Calculated properties

[HSE06 on r2SCAN geometries] low-density a-InGaZnO4 (ρ = 5.24 g/cm³), In atom (bonded to 6 O at 2.12 to 2.40 Å), defect-free, quenched sample 2 (remark: such values missed their lab check, which had only other elements; a learned potential made the glass): QCC C_Q for In-115 = 243 MHz
[RPBE-D3//r2SCAN+rVV10] SiH3(NMe2) adsorbed on amorphous SiO2 with 4.1 F per nm², coverage 0.69 per nm², intact (remark: not checked against measurements; one small patch, and a learned potential made the glass; the surface is metastable, as it has a lower form): energy of adsorption, negative when adsorption is favorable = -0.48 eV